Calculated properties

We ran a mean-field microkinetic model on rev-vdW-DF2 (worse than guessing on published processes) on Ru deposition on an Ru(10-15) substrate by thermal ALD with sequential exposures to Ru(MeNC(Me)NMe)2(CO)2 and NH3 (doses: 10 Pa for 2 s then 100 Pa for 10 s, with 5 s purges, Me-amd: N,N'-dimethylacetamidinate) (remark: this model missed its lab check; every site acts as a step edge in the model; the precursor already loosens a ligand as it lands; the model has no sink for the precursor's carbon, so any that stays limits growth; no growth of Ru, with solid C favoured; that may be false, as this functional puts deposition too far uphill) and found that its net per-cycle Ru growth at 200 °C is 0.095 atoms/nm² and its net per-cycle Ru growth at 300 °C is 0.059 atoms/nm².